Formula & Case & Method & Remark & Mean ICOHP of the intact back bonds to F, O before the modification (surface Zr bonded to 1 F of the added atoms) [eV] & Mean ICOHP of the intact back bonds to F, O after the modification (surface Zr bonded to 1 F of the added atoms) [eV] \\
\hline
fluorinated monoclinic ZrO2(001) with a bridging F coverage of 7.5 per nm², in which 0.9 O per nm² have been replaced by 2 F each & 1.07 nm² cell & r2SCAN+rVV10 & a rebuilt layer, which a real surface needn't reach; from a provisional projection & -3.94 & -4.01 \\